First-principles data

Q: What does LAK give for BaPdSnSi2 in I4mm?
A: The DOS within ~0.2 eV of E_F is 0.348 states/eV per atom.

Q: What does HSE06 give for Fe2Al3 in P-3m1 (remark: not the ground state)?
A: The DOS within ~0.2 eV of E_F is 0.188 states/eV per atom, the spin polarisation near the Fermi level is -14.35 % and the largest local magnetic moment (spin contribution) is 2.730 μB.

Task: estimate the PBEsol result for Hf4PtAg in P4/mmm.
Answer: DOS within ~0.2 eV of E_F 0.519 states/eV per atom, shear modulus (VRH average) 59.90 GPa, Hill-averaged Young's modulus 157.6 GPa, C11 223.1 GPa, C12 95.75 GPa and C13 120.6 GPa

Task: estimate the optB88-vdW result for cubic CuZnBi in F-43m.
Answer: DOS within ~0.2 eV of E_F 0.364 states/eV per atom and average electron speed at the Fermi level 10.08 10⁵ m/s